Calculated properties

When Bi2TeS2 in R-3m is calculated with r2SCAN+rVV10, the r2SCAN-BTE phonon thermal conductivity at 300 K, maximised over all directions is 2.38 W/m·K.